| compound | space group | case | functional | remark | result |
|---|---|---|---|---|---|
| GaTa6Ge | No. 200 | - | DFT-LDA | - | theoretical band-gap energy 0.0 eV |
| ZnCd2Mg2Te5 | No. 8 | neutral zinc-on-cadmium antisite (site 1 of 2), 30-atom supercell, referenced to the pure elements | DFT (PBEsol) | - | defect formation energy 0.0 eV |
| ordered InP0.5Sb0.5 | No. 115 | substitutional silicon impurity at the antimony site, substituted fraction x = 1/8 | DFT-LDA | doubtful: it includes the strain energy of another functional's geometry | substitution energy 1.0 eV |
| Mo2Zr | No. 141 | -0.8% biaxial strain in the (001) plane | DFT (PBEsol) | - | a 5.282 Å; lattice constant c 7.617 Å |
| AlFeLa2O6 | No. 148 | neutral aluminum vacancy, calculated in a cell of 40 atoms | DFT (PBEsol) | not the ground state | total magnetic moment per cell 17 Bohr magnetons; largest local magnetic moment (spin contribution) 4.149 Bohr magnetons |
| BaSnHf2O6 | Pmm2 | F substituting for O (4-fold site), 16.7% F | r2SCAN meta-GGA | - | a 4.121 Å; length of lattice vector b 8.252 Å; lattice constant c 4.263 Å; average nearest-neighbor distance at the 2-coordinate dopant site 2.173 Å; ΔV/V (per-atom volumes) 1.143 % |
| Mo2ZrO8 | - | substitutional niobium impurity at the molybdenum site in a sheet, 25% Nb-doped | HSE06@PBE | doubtful | ionization potential (IP) 9.7 eV |
| BaSrTiSnO6 | Pmmm | - | rSCAN | doubtful: it includes the strain energy of another functional's geometry | formation energy -3.0 eV/atom |
| Cd2Sn2AsP3 | C2 | - | r2SCAN meta-GGA | - | a 13.12 Å; length of lattice vector b 5.973 Å; lattice constant c 6.002 Å |
| NiPtHf2Ge2(11-20) surface | No. 160 | t_film = 4.2 Å | DFT (PBEsol) | - | electron affinity (EA) 3.9 eV |
| Cu2SrO3(100) surface | No. 65 | t_film = 5.9 Å | r2SCAN meta-GGA | doubtful | WF 4.0 eV |
| AlAg2SrSb | No. 107 | substitutional lanthanum impurity at the strontium site, substituted fraction x = 1/5 | DFT (PBEsol) | doubtful: it includes the strain energy of another functional's geometry | substitution energy -0.3 eV |